Simulation summary

the reaction CH3C(C)C(CH)CH3* + O* → CH3C(C)C(C)CH3* + OH* on Ru(0001) | RPBE//rev-vdW-DF2 (remark: not checked against measurements) | energy of reaction with all species adsorbed separately: 0.40 eV
methylated amorphous SiO2 (a model of SiOCH), with 2.8 Si-CH3 and 1.4 OH per nm², reaction BuCCH → C6H9* + H* (by C-H scission, opening one of the surface's Si-O bonds; BuCCH = 1-hexyne), 1.45 nm² cell | optB88-vdW//r2SCAN+rVV10 (remark: not checked against measurements; one patch of a glass that a learned potential made; the slab may have a lower form) | reaction energy from the separated reactants to the adsorbed products, with the surface annealed: -0.54 eV
CH$_{2}$CHCC(ads) → CHCHCC(ads) + H(ads) on the Cu(111) surface | r2SCAN+rVV10//rev-vdW-DF2 (remark: not checked against measurements) | energy of reaction with all species adsorbed separately: 0.19 eV
elementary step RhCl3* + AlI2* → AlClI2* + RhCl2* on Al/Rh-terminated RhAl(110) | RPBE//rev-vdW-DF2 (remark: this method puts whole depositions too far uphill; a pose with a barely broken bond is lower) | energy of reaction with all species adsorbed separately: -0.96 eV
surface reaction CCCCC(ads) → CCCC(ads) + C(ads) on Si-terminated PtSi(011) (lattice constants b < a < c) | r2SCAN+rVV10//rev-vdW-DF2 (remark: not checked against measurements) | energy of reaction with all species adsorbed separately: 0.95 eV
CH$_{2}$NH$_{2}$* dissociation into CH$_{2}$* and NH$_{2}$* on the Co/Si-terminated CoSi(100) surface | RPBE//rev-vdW-DF2 (remark: not checked against measurements) | energy of reaction with all species adsorbed separately: -0.33 eV
CH$_{2}$N(a) → HCN(a) + H(a) on the (110) face of CsCl-prototype RuSi terminated by both Ru and Si | rev-vdW-DF2 (remark: not checked against measurements) | energy of reaction with all species adsorbed separately: 1.11 eV
reaction acac* + HI* → Hacac* + I* on Ir(111), Hacac: acetylacetone (enol), acac: acetylacetonate | RPBE//rev-vdW-DF2 (remark: not checked against measurements) | energy of reaction with all species adsorbed separately: -1.48 eV
Ta(CH$_{3}$)$_{3}$Cl(a) → Ta(CH$_{3}$)$_{3}$(a) + Cl(a) on the Si-terminated (10$\bar{1}$2) face of TaSi$_{2}$ | optB88-vdW//rev-vdW-DF2 (remark: this method puts whole depositions too far uphill; the surface itself rearranges) | energy of reaction with all species adsorbed separately: -0.60 eV
H-covered Si(001)-(2×1) with rebonded SB step edges, apart from the reacting sites, reaction SiH3* + H* → SiH2* + H2(g) (elimination from an adsorbed fragment; the group's H leaves with the other site's H) at two neighbouring rebonded atoms at a step's foot (Si-SiH3 and Si-H), 4.73 nm² simulation cell | RPBE//r2SCAN+rVV10 (remark: not checked against measurements) | reaction energy to the separated products: 1.02 eV | reaction energy to the adsorbed products, before desorption: 1.06 eV | product desorption energy: -0.04 eV
Cl loss from SiCl$_{3}$OC(CH$_{3}$)(CHC(CH$_{3}$)(O))* to give SiCl$_{2}$OC(CH$_{3}$)(CHC(CH$_{3}$)(O))* + Cl* on RhSi(011) (MnP-type, Si-terminated, axis convention b < a < c) | RPBE//rev-vdW-DF2 (remark: not checked against measurements; a lower, chelated state may have been missed) | energy of reaction with all species adsorbed separately: -1.01 eV
BHCl(ads) → BH(ads) + Cl(ads) on the Mo(110) surface | optB88-vdW//rev-vdW-DF2 (remark: not checked against measurements) | energy of reaction with all species adsorbed separately: -0.81 eV